- In on Sn's site in free-standing monolayer 1T-SnS2: rev-vdW-DF2 (remark: a lower bound, as the guest's own compounds aren't counted; not checked against measurements) E_form (neutral, Sn-rich, solid In reservoir) 0.87 eV, E_form (neutral, S-rich, solid In reservoir) -0.24 eV
- phosphorus-for-sulfur substitution paired with a neighbouring sulfur vacancy within the same sulfur sublayer of free-standing 1L 2H-MoS2: HSE (remark: a lower bound, as the guest's own compounds aren't counted; not checked against measurements) ΔHf of the neutral defect, Mo-rich, P referenced to black P 1.94 eV, ΔHf of the neutral defect, S-rich, P referenced to black P 4.86 eV
- Re on W's site beside O on Se's site in free-standing monolayer 2H-WSe2: HSE (remark: a hybrid suits the metal reservoir poorly; a lower bound, as the guest's own compounds aren't counted; not checked against measurements) formation energy in the neutral charge state (W-rich limit, μ_Re from hcp Re, μ_O from O2 gas) -0.70 eV, formation energy in the neutral charge state (Se-rich limit, μ_Re from hcp Re, μ_O from O2 gas) -1.68 eV
- Au on Te's site in free-standing monolayer 2H-MoTe2: r2SCAN+rVV10 (remark: a lower bound, as the guest's own compounds aren't counted; not checked against measurements) energy of formation when neutral, molybdenum-rich, taking gold from its fcc crystal 2.16 eV, energy of formation when neutral, tellurium-rich, taking gold from its fcc crystal 2.49 eV
- Nb_B in free-standing monolayer h-BN: rev-vdW-DF2 (remark: depends on the cell's size; not checked against measurements) E_form (neutral, ref. bcc Nb and α-B) 6.21 eV
- single Sb adatom on a freestanding 1T-ZrSe2 monolayer: HSE (remark: not checked against measurements) neutral defect formation energy relative to bulk Sb 1.90 eV
- W-on-S substitutional defect in unsupported monolayer 2H-WS2 subjected to 2% equibiaxial compression: rev-vdW-DF2 (remark: the same atoms are lower as another defect; not checked against measurements) E_form (neutral, ref. bcc W and α-S) 6.60 eV, formation energy in charge state 0 with the chemical potentials at the W-rich limit 5.38 eV, formation energy in charge state 0 with the chemical potentials at the S-rich limit 9.05 eV
- vanadium substitutional V_Zr in free-standing ML 1T-ZrS2: r2SCAN+rVV10 (remark: not checked against measurements) formation energy when neutral (from bcc V and hcp Zr) 2.99 eV
- Au_Se in free-standing monolayer 2H-MoSe2: rev-vdW-DF2 (remark: a lower bound, as the guest's own compounds aren't counted; not checked against measurements) energy of formation when neutral, molybdenum-rich, taking gold from its fcc crystal 2.04 eV, energy of formation when neutral, selenium-rich, taking gold from its fcc crystal 2.96 eV
- single In adatom on a freestanding 1T-HfS2 monolayer: rev-vdW-DF2 (remark: depends on the cell's size; not checked against measurements) neutral defect formation energy relative to bulk In 0.08 eV
- Ti adatom (on S face) on free-standing Janus 2H-MoSSe monolayer: rev-vdW-DF2 (remark: not checked against measurements) formation energy of the neutral defect relative to hcp Ti 1.70 eV
- Zn_Ga point defect in suspended monolayer GaSe: rev-vdW-DF2 (remark: not checked against measurements) formation energy when neutral (from hcp Zn and solid Ga) 0.85 eV
- platinum vacancy in free-standing single-layer 1T-PtSe2: HSE (remark: depends on the cell's size; a hybrid suits the metal reservoir poorly; not checked against measurements) formation energy of the neutral defect relative to bulk fcc Pt 3.83 eV, formation energy in charge state 0 with the chemical potentials at the Pt-rich limit 3.83 eV, formation energy in charge state 0 with the chemical potentials at the Se-rich limit 2.28 eV
- O on Se's site in free-standing monolayer GeSe (puckered): HSE (remark: a lower bound, as the guest's own compounds aren't counted; not checked against measurements) formation energy of the neutral defect under Ge-rich conditions, with μ_O referenced to O2 gas -1.55 eV, formation energy of the neutral defect under Se-rich conditions, with μ_O referenced to O2 gas -1.19 eV
- single H adatom on a freestanding 1T-HfSe2 monolayer: rev-vdW-DF2 (remark: depends on the cell's size; not checked against measurements) neutral defect formation energy referenced to H2 gas 1.01 eV
- an adatom of Mo on free-standing monolayer 1T-PtS2: rev-vdW-DF2 (remark: the same atoms are lower as another defect; not checked against measurements) formation energy of the neutral defect relative to bulk bcc Mo 2.95 eV
- B_In point defect in suspended monolayer InSe: HSE (remark: not checked against measurements) formation energy when neutral (from α-B and solid In) 2.00 eV
- F-adatom defect on free-standing monolayer GeS in the puckered phase: rev-vdW-DF2 (remark: not checked against measurements) neutral defect formation energy referenced to F2 gas -2.29 eV